Computed values

Tl$_4$PbCdV$_6$O$_{24}$ in C2/m by r²SCAN+U => E$_f$ -1.8 eV per atom
KRhGa$_2$ in P4/nmm by r²SCAN+rVV10 => E$_f$ -0.3 eV per atom
Nb$_2$N$_3$ in Pnma, neutral vacancy on the nitrogen sublattice by r²SCAN => change in net magnetic moment per vacancy 0.00 μB
Ca$_4$SiS$_2$ in Cmcm by r²SCAN => G 28 GPa, E-modulus 69 GPa
V$_9$W$_3$Au$_6$C$_8$ in P31m by r²SCAN => E$_f$ -0.4 eV per atom
Ta$_2$Re$_5$GeB$_2$(100) surface in P4/mbm by r²SCAN => surface energy γ 2.9 J m⁻²
CsAg in P2$_1$3 by r²SCAN => net spin moment 0.0 Bohr magnetons per atom
Dy$_5$Y$_3$Pt$_2$Al$_2$ in F-43m by r²SCAN => atomic volume 26 Å^3/atom
LaRh$_2$B$_2$ in I4/mmm by GGA-PBEsol => E$_f$ -0.7 eV per atom
ScIn$_2$GaO$_6$(001) surface in Pna2$_1$ by r²SCAN (remark: may be polar) => surface energy γ 1.5 J m⁻²
Al$_7$GeW$_{12}$O$_{48}$ in P1 by r²SCAN => net spin moment 0.0 Bohr magnetons per atom
KIrO$_4$ in I4$_1$/a by r²SCAN => atomic volume 17 Å^3/atom
Ag2In8As7Te3 in C2 by r²SCAN => G 20 GPa, E-modulus 54 GPa
Mo$_2$Te$_3$Se in P2$_1$/m by HSE => calculated smallest valence-to-conduction band separation at the same k-point 1.32 eV, calculated band gap including spin-orbit coupling 1.10 eV
BaAgSb in P6$_3$/mmc by HSEsol => E$_f$ -0.9 eV per atom
Tl$_2$SrO$_2$ in P6$_3$/mmc by rev-vdW-DF2 => mass density 8.40 g/cc, formation energy with respect to competing phases 48 meV atom⁻¹